1. Al<sub>4</sub>WTi<sub>3</sub> (C2): r2SCAN meta-GGA E<sub>f</sub> -0.27 eV atom⁻¹
2. HgCdC<sub>4</sub>N<sub>4</sub>SeS<sub>3</sub> (P1): DFT (PBEsol) mean high-frequency relative permittivity 3.461, mean long-wavelength refractive index 1.860